First-principles data

crystal  symmetry  functional  result
WCrIr6  P4/mmm  MS0  density of states N(E) averaged over approximately EF ± 0.2 eV 0.515 states/eV per atom; spin polarisation near the Fermi level 35.50 %; highest spin magnetic moment among all atomic sites 2.331 Bohr magnetons
Cd3Mg4SSe6  Cm  hybrid DFT (HSE06)  calculated smallest direct gap 2.559 eV